- C22H28K2O14 in P-1: r2SCAN+rVV10 mean net atomic charge of K from Bader analysis 0.89 e, mean net atomic charge of H from Bader analysis 0.39 e, mean net atomic charge of C from Bader analysis 0.22 e, mean net atomic charge of O from Bader analysis -1.26 e
- HoAgS2 in P4_12_12: DFT-r2SCAN mean net atomic charge of Ag from Bader analysis 0.40 e, mean net atomic charge of Ho from Bader analysis 1.99 e, mean net atomic charge of S from Bader analysis -1.20 e
- Li3HoEr2Se6 in C2/m: DFT-r2SCAN mean net atomic charge of Li from Bader analysis 0.91 e, mean net atomic charge of Ho from Bader analysis 1.89 e, mean net atomic charge of Er from Bader analysis 1.90 e, mean net atomic charge of Se from Bader analysis -1.40 e
- SrLa5In4 in P4/mmm: DFT-r2SCAN mean net atomic charge of Sr from Bader analysis 0.81 e, mean net atomic charge of La from Bader analysis 0.88 e, mean net atomic charge of In from Bader analysis -1.30 e
- BiGaTeO6 in P-31c: DFT-r2SCAN mean net atomic charge of Bi from Bader analysis 2.13 e, mean net atomic charge of Ga from Bader analysis 2.02 e, mean net atomic charge of Te from Bader analysis 3.42 e, mean net atomic charge of O from Bader analysis -1.26 e
- ScPSe4 in C2/m: r2SCAN+rVV10 mean net atomic charge of Sc from Bader analysis 1.78 e, mean net atomic charge of P from Bader analysis 0.51 e, mean net atomic charge of Se from Bader analysis -0.57 e
- ZrNiGe in P2_1/m: DFT-r2SCAN mean net atomic charge of Zr from Bader analysis 1.54 e, mean net atomic charge of Ni from Bader analysis -0.48 e, mean net atomic charge of Ge from Bader analysis -1.06 e
- VCo4Ge2 in R-3m: DFT-r2SCAN mean net atomic charge of V from Bader analysis 1.06 e, mean net atomic charge of Co from Bader analysis -0.20 e, mean net atomic charge of Ge from Bader analysis -0.14 e
- Li2FeV(P2O7)2 in P1: r2SCAN+U mean net atomic charge of Li from Bader analysis 0.92 e, mean net atomic charge of Fe from Bader analysis 2.07 e, mean net atomic charge of V from Bader analysis 2.07 e, mean net atomic charge of P from Bader analysis 3.89 e, mean net atomic charge of O from Bader analysis -1.54 e
- FeNi9Si2 in P4/mmm: DFT-r2SCAN mean net atomic charge of Fe from Bader analysis 0.55 e, mean net atomic charge of Ni from Bader analysis -0.15 e, mean net atomic charge of Si from Bader analysis 0.42 e
- silicon diselenide in P-4m2: r2SCAN+rVV10 mean net atomic charge of Si from Bader analysis 2.15 e, mean net atomic charge of Se from Bader analysis -1.07 e
- V6Sn2C in P-62m: DFT-r2SCAN mean net atomic charge of V from Bader analysis 0.64 e, mean net atomic charge of Sn from Bader analysis -0.98 e, mean net atomic charge of C from Bader analysis -1.87 e
- BaRh2SnGe in I4mm: DFT-r2SCAN mean net atomic charge of Ba from Bader analysis 1.29 e, mean net atomic charge of Rh from Bader analysis -0.63 e, mean net atomic charge of Sn from Bader analysis 0.03 e, mean net atomic charge of Ge from Bader analysis -0.07 e
- Mg2Rh3Sb in P-3m1: DFT-r2SCAN mean net atomic charge of Mg from Bader analysis 1.60 e, mean net atomic charge of Rh from Bader analysis -1.18 e, mean net atomic charge of Sb from Bader analysis 0.34 e
- Sc12Ni6Al in Im-3: DFT-r2SCAN mean net atomic charge of Sc from Bader analysis 1.25 e, mean net atomic charge of Ni from Bader analysis -1.90 e, mean net atomic charge of Al from Bader analysis -2.67 e
- Y2CoIrAl in Imm2: DFT-r2SCAN mean net atomic charge of Y from Bader analysis 1.59 e, mean net atomic charge of Co from Bader analysis -1.32 e, mean net atomic charge of Ir from Bader analysis -2.64 e, mean net atomic charge of Al from Bader analysis 0.77 e